DFT results

Within ωB97X-D3(BJ), the reactant complex (RC) for the abstraction YCl3(g) + SiCl3(g) → YCl2(g) + SiCl4(g) (doublet) is found to have a r(Y–Cl) of the scissile bond of 2.56 Å, a bond order (Mayer) of the Y–Cl bond broken on going from reactants to products of 0.66, a separation of the silicon and chlorine atoms between which the reaction forms a bond of 2.58 Å and a Mayer bond order of the new Si–Cl bond made by the reaction of 0.45.
the vapor-phase ligand redistribution YCl3 + Al(N(CH3)2)3 → Y(N(CH3)2)Cl2 + Al(N(CH3)2)2Cl was studied in ωB97X-D3(BJ), where its length of the first reactant's yttrium–chlorine bond undergoing reaction equals 2.43 Å, its Mayer bond order in reactant 1 of the Y–Cl bond involved in the reaction equals 1.02, its Y Hirshfeld charge (first reactant) equals 0.87 e, its internuclear distance of the reacting Al–N bond in the second reactant equals 1.78 Å, its Mayer bond order of the reacting Al-N bond in the second reactant equals 1.11 and its Hirshfeld charge of the aluminum atom in the second reactant equals 0.58 e.